compound & case & method & remark & calculated bandgap energy (counting any defect levels) [eV] \\
\hline
charge-compensated Y-doped tetragonal ZrO$_{2}$ (P42/nmc) with Y on 6.25% of cation sites and vacancies on 1.56% of O sites & epitaxial constraint: polar phase (001), biaxial strain -1%, orientation of lowest energy for this phase, 1 SQS, Zr$_{30}$Y$_{2}$O$_{63}$ & r²SCAN & not checked against measurements & 4.6 \\